Calculated properties

Si(100)-(2×1):H,OH (one of each per dimer, OH at the same end of every dimer in a row), band of the Mo-Cl stretch of Cl bonded to Mo (mixed with the skeletal bend at Mo bonded to Cl and three O; one mode per cell) at the reacting site after the step O-H* + MoO2Cl2 → O-MoO2Cl* + HCl, supercell cross-section 1.2 nm² | r2SCAN+rVV10 (remark: not checked against measurements; this method's intensities are noisy on Si and Ge, and weak ones by twofold or more; the product may have lower forms) | IR intensity per cell with the field normal to the surface 28 km/mol
amorphous Si3N4 surface terminated with 4.3 NH2 and 4.3 NH groups per nm², band of the N-H stretch of NH bonded to two Si (2 modes per cell), supercell cross-section 1.2 nm² | PBEsol (remark: not checked against measurements; one small patch, and a learned potential made the glass; rough, from few k-points) | per-cell infrared absorption intensity summed over x and y in the surface plane 5.7 km/mol
α-cristobalite SiO2(101) with 4.9 single silanols per nm², band of the O-H stretch of hydrogen-bonded OH bonded to Si (the higher in wavenumber of 2 such; one mode per cell) at the reacting site after the step O-H* + SiMe2(NMe2)2 → O-SiMe(NMe2)2* + CH4, 1.6 nm² cell | PBEsol (remark: not checked against measurements; the product may have lower forms; rough, from few k-points) | per-cell infrared absorption intensity summed over x and y in the surface plane 960 km/mol
AlN(10-10), with one NH2 on each top Al and one H on each top N, band of the N-H stretch of NH bonded to Al and Hf (one mode per cell) at the reacting site after the step N-H* + Hf(NMe2)4 → N-Hf(NMe2)3* + HNMe2, 0.9 nm² cell | rev-vdW-DF2 (remark: not checked against measurements; the product may have lower forms) | IR intensity per cell with the field normal to the surface 0.9 km/mol
fluorinated α-Al2O3(0001), with 15.3 bridging F per nm², band of the Al-F stretch of F bonded to two Al (mixed with the skeletal bend at Al bonded to three F and three O; motion of the slab's own bonds; 20 modes per cell), supercell cross-section 1.4 nm² | r2SCAN+rVV10 (remark: not checked against measurements) | IR intensity per cell with the field normal to the surface 0.0 km/mol
hydroxylated monoclinic HfO2(-111) with terminal and bridging OH densities of 2.3 and 2.3 nm⁻² respectively, band of the Hf-O stretch of OH bonded to Hf (mixed with the torsion of OH bonded to Hf; one mode per cell) at the reacting site before the step O-H* + SiMe3(NMe2) → O-SiMe3* + HNMe2, supercell cross-section 1.3 nm² | PBEsol (remark: not checked against measurements; rough, from few k-points) | per-cell infrared absorption intensity summed over x and y in the surface plane 26 km/mol
4H-SiC(0001) surface with each topmost Si atom terminated by one H, band of the bend of SiH bonded to three C (10 modes per cell) at the reacting site before the step Si-H* + MoO2Cl2 → Si-MoO2Cl* + HCl, supercell cross-section 1.0 nm² | rev-vdW-DF2 (remark: not checked against measurements) | IR intensity per cell with the field normal to the surface 0.0 km/mol
Ge(100)-(2×1), with one H on each dimer atom, band of the rock of CH3 bonded to N (mixed with the antisymmetric N-C stretch of CH3 bonded to N; the 3rd highest in wavenumber of 3 such; one mode per cell) at the reacting site after the step Ge-H* + SiMe3(NMe2) → Ge-NMe2* + SiHMe3, 1.3 nm² cell | PBEsol (remark: not checked against measurements; the product may have lower forms) | IR intensity per cell with the field normal to the surface 0.2 km/mol
Ru(0001) (clean), band of the Ru-C stretch of CH bonded to two C and Ru (mixed with the Ru-N stretch of NH bonded to C and Ru; the lower in wavenumber of 2 such; one mode per cell) at the reacting site after the step aniline → NHPh* + H* (aniline dissociates at a bond to H), supercell cross-section 1.0 nm² | r2SCAN+rVV10 (remark: not checked against measurements; the product may have lower forms) | IR intensity per cell with the field normal to the surface 2.4 km/mol